hcp Ru in P63/mmc, neutral O interstitial, 36-atom cell by DFT-r2SCAN => density of states within about 0.4 eV of the Fermi level 0.808 states/eV per atom
magnesium cadmium aluminum oxide MgCdAl4O8 in F-43m by HSE06@PBE => computed widest gap near the Fermi level 5.118 eV, computed gap between filled and empty levels 5.118 eV
MoWS2Se2 in P3m1, V_Se^0 defect (site 4 of 4), 36-atom cell by r²SCAN+D3(BJ) => mean outward shift of the defect site's first shell of neighbours -0.032 Å, largest shift of a host atom 0.046 Å
α-ditantalum carbide, V_C^0 defect, 27-atom cell, C-rich by r²SCAN+rVV10 (remark: doubtful: it includes the strain energy of another functional's geometry) => defect formation energy 3.39 eV
TaVO5 in P21/m, (010) surface, 9.3 Å film by DFT-HSE06 => computed band gap 2.62 eV
rock-salt manganous oxide, (001) slab, 17.4 Å film by DFT-PBEsol (remark: not the ground state) => surface energy 0.63 J/m²
α-PbO2-type tin(IV) oxide in Pbcn, (100) slab, 7.2 Å film by DFT-PBE => mean distance to the nearest neighbour 2.032 Å, distance between the film's outermost nuclei 6.977 Å, shortest distance between two atoms 1.984 Å
Cd8SeS3Te4 in P3m1 by SevenNet-0 (machine-learned potential) => bulk modulus 38 GPa
lanthanum iridium silicide LaIrSi3 in I4mm, V_Si^0 defect (4-fold site), 25-atom cell, from the pure elements by PET-OMat-S (machine-learned potential) => defect formation energy 2.07 eV
palladium nickel germanide PdNiGe2 in Pmn21, (100) slab, 5.3 Å film by DFT-PBEsol => density of states within about 0.2 eV of the Fermi level 0.439 states/eV per atom
AsSbS3 in C2/m by r²SCAN+D3(BJ) => lattice constant a 13.94 Å, lattice constant b 3.652 Å, lattice constant c 9.402 Å
scandium indium aluminum nitride ScIn2AlN4 in Cm by PET-OMAD-S+D3(BJ) (machine-learned potential) => volume 13.5 Å³ per atom
SnPtTeSSe2, neutral Se-on-Pt antisite in a sheet, 36-atom cell, from the pure elements by DFT-PBE (remark: doubtful: it includes the strain energy of another functional's geometry) => defect formation energy 1.62 eV
scandium zinc silicide ScZnSi in P-6m2, Ti_Sc defect, 16.7% Ti by DFT-PBE => density of states within about 0.4 eV of the Fermi level 0.411 states/eV per atom
rock-salt SnSe in Fm-3m, neutral Cu interstitial, 32-atom cell, from the pure elements by MACE-MPA-0 (machine-learned potential) => defect formation energy 0.82 eV
Ge4Se3Te, Al_Ge defect (next to 2 Se and 1 Te) in a sheet, 1 in 16 by DFT-HSE06 (remark: doubtful: the k-mesh, or the interpolation on it, may be too coarse) => electron affinity 3.57 eV
Ga2ScN3 in Cm by r²SCAN+D3(BJ) => elastic Debye temperature 548.0 K
diantimony trisulfide (Sb2S3) in R-3m by r²SCAN+D3(BJ) => hole mass (harmonic mean over directions) 0.588 m_e
MgZnO2 in R-3m, (11-20) surface, 7.5 Å film by DFT-PBE (remark: doubtful: it includes the strain energy of another functional's geometry) => surface energy 1.80 J/m²
Ge3Si3N8 in C2, V_N^0 defect (site 2 of 4), 28-atom cell by DFT-PBE => net spin moment of the cell 0.999 μB, largest spin moment on one atom 0.236 μB
LaZnSbO in P4/nmm, (100) slab, 4.2 Å film by DFT-PBEsol => surface energy 0.68 J/m²
niobium monoarsenide (NbAs) in I41md, (110) slab, 4.9 Å film by DFT-PBEsol => mean distance to the nearest neighbour 2.586 Å, distance between the film's outermost nuclei 3.981 Å, shortest distance between two atoms 2.565 Å
SiGeO4 in P63 by DFT-PBEsol => highest zone-centre vibration of the computed cell 1165 cm⁻¹
indium gallium aluminum arsenide InGaAlAs3 in Imm2, (010) slab, 6.2 Å film by DFT (LDA) => electron affinity 4.86 eV